r²SCAN+SOC run on C12H20N2O5 (P-1) finished: r2SCAN gap with the coupling = 1.68 eV
r²SCAN+SOC run on Ga4SnSb2Te (I-42m) finished: r2SCAN gap with the coupling = 0.26 eV
r²SCAN+SOC run on PbIBr2 (C2/m) finished: r2SCAN gap with the coupling = 1.71 eV
r²SCAN+SOC run on C15H16N2 (P-1) finished: r2SCAN gap with the coupling = 3.01 eV
r²SCAN+SOC run on C8H12ClNO6 (P-1) finished: r2SCAN gap with the coupling = 4.22 eV
r²SCAN+SOC run on BaSn5Te6 (C2/m) finished: r2SCAN gap with the coupling = 0.46 eV
r²SCAN+SOC run on Pb2MgO2Cl2 (C2/m) finished: r2SCAN gap with the coupling = 2.97 eV
r²SCAN+SOC run on CuSnAsS4 (Imma) finished: r2SCAN gap with the coupling = 0.29 eV